Simulation summary

DFT (PBEsol) predicts that monoclinic intermetallic Pd3Cu2 (C2/m) has a density of states within about 0.4 eV of the Fermi energy of 0.917 states/eV per atom. HISS predicts that the tetragonal intermetallic ZrRhAu(110) surface (I4mm) (12.1-Å-thick slab) has a calculated bandgap of 0.0 eV. DFT (PBEsol) predicts that Mn incorporated on the Cd sublattice in tetragonal CdAs2 (cadmium arsenide) (I4_122) (1 out of 16) has a total spin moment per cell of 5 μB and a maximum atom-resolved spin moment of 4.189 μB. r2SCAN meta-GGA gives tetragonal AgSbTe2 (I4_1/amd) a calculated energy gap between occupied and unoccupied states of 0.000 eV.